Simulation summary

[PBEsol on HSE06 geometries] GaN (gallium(III) nitride), gallium-site zinc complexed with a gallium-site vacancy, charge -1, spin 3/2, about C1 symmetry, nucleus: Ga with 4 N at 1.93 to 1.95 Å, 3.86 Å from the atom with the most spin (remark: the isotropic part lacks core polarization): ⁶⁹Ga isotropic hyperfine coupling = -26.4 MHz, axial hyperfine coupling constant b of ⁶⁹Ga (with A∥ = a + 2b) = -0.66 MHz